First-principles data

crystal, case, functional, remark, stable charge with the Fermi level at the VBM of Al0.25Ga0.75N [e], stable charge with the Fermi level at the CBM of Al0.25Ga0.75N [e]
an O vacancy near the interface of Al2O3 on Al0.25Ga0.75N(0001), "2.9 Å into the amorphous Al2O3 from interface 2, the N face, (000-1), of Al0.25Ga0.75N against Al2O3, at a site bonded to 3 Al", r2SCAN, one site in one model; shallow levels aren't counted; includes a wider rearrangement of the stack; a lower structure may be missing, 2, 0.00
"H_i near the Si₃N₄/Al₀.₂₅Ga₀.₇₅N interface, both polar faces of Al₀.₂₅Ga₀.₇₅N", "1.7 Å into the amorphous Si3N4 from interface 1, the metal face, (0001), of Al0.25Ga0.75N against Si3N4, bonded to 1 N at charge +1, bonded to 1 Ga at charge -1", HISS, one site in one model; shallow levels aren't counted; the defect moves or rebonds away from this site, 1, -1
an N dangling bond (backed by two Ga and one Al) near the interface of SiO2 on the polar faces of Al0.25Ga0.75N, "1.1 Å into the Al0.25Ga0.75N from interface 2, the N face, (000-1), of Al0.25Ga0.75N against SiO2", r2SCAN, one site in one model; shallow levels aren't counted, 0.00, -1